First-principles data

* ordered Na₀.₅Li₀.₅Sn₂O₃ (P-3m1): DFT (LDA) mean density of states in a window of roughly ±0.4 eV centred on EF 0.263 states/eV per atom
* Pd4Ni3 (R-3m), no spin: DFT-PBEsol (remark: doubtful) mean density of states in a window of roughly ±0.4 eV centred on EF 1.894 states/eV per atom
* ordered NbSe₁.₂₅Te₀.₇₅ (P3m1): DFT (LDA) (remark: doubtful) mean density of states in a window of roughly ±0.4 eV centred on EF 0.779 states/eV per atom
* Ta₂Mo₄CN₅ (P3m1), +2% biaxial strain in the (0001) plane, other dimensions held: DFT-PBE mean density of states in a window of roughly ±0.4 eV centred on EF 0.420 states/eV per atom, total energy per atom referenced to zero strain 18.21 meV atom⁻¹, average in-plane stress (tensile positive) 13.58 GPa